ZrNb4Ru5 [#123]; r2SCAN; magnetization M: 0.18 μB per atom
CuMnInTe3 [#8]; r2SCAN+rVV10; magnetization M: 0.00 μB per atom
potassium lead hexanitrocuprate(II) [#69]; r2SCAN; magnetization M: 0.05 μB per atom
Mn2InCr3Se8 [#166]; r2SCAN; magnetization M: 1.36 μB per atom
Ba3FeUS6 [#167]; r2SCAN+rVV10; magnetization M: 0.00 μB per atom
C13H11CuN3O6 [#2]; r2SCAN+rVV10; magnetization M: 0.03 μB per atom
Co3Ni3Ir [#176]; r2SCAN; magnetization M: 1.25 μB per atom
YCdCr2O8 [#119]; r2SCAN+U; magnetization M: 0.08 μB per atom